formula & symmetry & system & method & volume [Å³/atom] \\
\hline
Al6P5Sb & P3m1 & - & TPSS & 22.0 \\
tetragonal AgCuB$_2$S$_4$ & I$\bar{4}$ & biaxially strained by -1.2% in the (100) plane & PET-OMat-S+D3(BJ) (machine-learned potential) & 14.6 \\
monoclinic AlRh$_2$Si$_2$ & C2/m & - & PET-MAD-S 1.6 (machine-learned potential) & 14.3 \\
monoclinic CdPt$_2$Y$_2$ & C2/m & - & PET-OMAD-S (machine-learned potential) & 21.1 \\